Task: estimate the optB86b-vdW result for Hf2Nb2Zn in I4/mmm.
Answer: formation energy -0.11 eV per atom